Computed values

(001)-oriented MnNa2P2O7 surface [P-1, no. 2], NaO-terminated, with P beneath, from the bulk band edges | HSE06 hybrid DFT | valence band maximum below the vacuum level 5.14 eV